Compound, Space group, Functional, Formation energy [eV per atom]
CuAs2O4, P42/mbc, r2SCAN+rVV10, -1.16
cubic double perovskite barium magnesium tungstate, -, optB86b-vdW, -2.98